DFT results

r2SCAN+rVV10 run on a 4-layer stack of WSe2 in AbA BcB CaC AbA stacking, sites lettered from the bottom, anions in capitals, doped by two symmetric gates, carriers at 300 K, atoms held fixed (remark: not checked against measurements) finished: share of the carriers on layer 1 from the bottom with 0.3×10¹³ electrons per cm² = 0.29, share of the carriers on layer 2 from the bottom with 0.3×10¹³ electrons per cm² = 0.40, share of the carriers on layer 3 from the bottom with 0.3×10¹³ electrons per cm² = 0.24, share of the carriers on layer 4 from the bottom with 0.3×10¹³ electrons per cm² = 0.07, share of the carriers on layer 1 from the bottom with 1×10¹³ electrons per cm² = 0.29, share of the carriers on layer 2 from the bottom with 1×10¹³ electrons per cm² = 0.36
DFT (LDA) run on H-stacked WS2-on-MoS2 bilayer in metal-over-metal (AbA CbC) registry, sites lettered from the bottom, anions in capitals, strained to a common lattice, doped by two symmetric gates, carriers at 300 K, atoms held fixed (remark: not checked against measurements) finished: share of the carriers on layer 1 from the bottom with 0.3×10¹³ electrons per cm² = 0.79, share of the carriers on layer 2 from the bottom with 0.3×10¹³ electrons per cm² = 0.21, share of the carriers on layer 1 from the bottom with 1×10¹³ electrons per cm² = 0.76, share of the carriers on layer 2 from the bottom with 1×10¹³ electrons per cm² = 0.24, share of the carriers on layer 1 from the bottom with 3×10¹³ electrons per cm² = 0.70, share of the carriers on layer 2 from the bottom with 3×10¹³ electrons per cm² = 0.30
r2SCAN+rVV10 run on 4 ML MoSe2 with layer sequence (AbA)(BcB)(CaC)(AbA), sites lettered from the bottom, anions in capitals, doped by two symmetric gates, carriers at 300 K, atoms held fixed (remark: not checked against measurements) finished: share of the carriers on layer 1 from the bottom with 0.3×10¹³ electrons per cm² = 0.31, share of the carriers on layer 2 from the bottom with 0.3×10¹³ electrons per cm² = 0.39, share of the carriers on layer 3 from the bottom with 0.3×10¹³ electrons per cm² = 0.23, share of the carriers on layer 4 from the bottom with 0.3×10¹³ electrons per cm² = 0.06, share of the carriers on layer 1 from the bottom with 1×10¹³ electrons per cm² = 0.32, share of the carriers on layer 2 from the bottom with 1×10¹³ electrons per cm² = 0.35
rev-vdW-DF2 run on 4 ML MoS2 with layer sequence (AbA)(BcB)(CaC)(AbA), sites lettered from the bottom, anions in capitals, doped by two symmetric gates, carriers at 300 K, atoms held fixed (remark: not checked against measurements) finished: share of the carriers on layer 1 from the bottom with 0.3×10¹³ electrons per cm² = 0.34, share of the carriers on layer 2 from the bottom with 0.3×10¹³ electrons per cm² = 0.40, share of the carriers on layer 3 from the bottom with 0.3×10¹³ electrons per cm² = 0.21, share of the carriers on layer 4 from the bottom with 0.3×10¹³ electrons per cm² = 0.05, share of the carriers on layer 1 from the bottom with 1×10¹³ electrons per cm² = 0.33, share of the carriers on layer 2 from the bottom with 1×10¹³ electrons per cm² = 0.37
r2SCAN+rVV10 run on AP-stacked WSe2/MoSe2 vdW heterobilayer (bottom → top, AbA BaB), sites lettered from the bottom, anions in capitals, strained to a common lattice, doped by two symmetric gates, carriers at 300 K, atoms held fixed (remark: not checked against measurements) finished: share of the carriers on layer 1 from the bottom with 0.3×10¹³ electrons per cm² = 0.05, share of the carriers on layer 2 from the bottom with 0.3×10¹³ electrons per cm² = 0.95, share of the carriers on layer 1 from the bottom with 1×10¹³ electrons per cm² = 0.10, share of the carriers on layer 2 from the bottom with 1×10¹³ electrons per cm² = 0.90, share of the carriers on layer 1 from the bottom with 3×10¹³ electrons per cm² = 0.22, share of the carriers on layer 2 from the bottom with 3×10¹³ electrons per cm² = 0.78
r2SCAN+rVV10 run on Janus MoSSe homobilayer with atomic sequence Se-Mo-S-S-Mo-Se and stacking sequence AbA BcB from bottom to top, sites lettered from the bottom, anions in capitals, doped by two symmetric gates, carriers at 300 K, atoms held fixed (remark: not checked against measurements) finished: share of the carriers on layer 1 from the bottom with 0.3×10¹³ electrons per cm² = 0.82, share of the carriers on layer 2 from the bottom with 0.3×10¹³ electrons per cm² = 0.18, share of the carriers on layer 1 from the bottom with 1×10¹³ electrons per cm² = 0.69, share of the carriers on layer 2 from the bottom with 1×10¹³ electrons per cm² = 0.31, share of the carriers on layer 1 from the bottom with 3×10¹³ electrons per cm² = 0.59, share of the carriers on layer 2 from the bottom with 3×10¹³ electrons per cm² = 0.41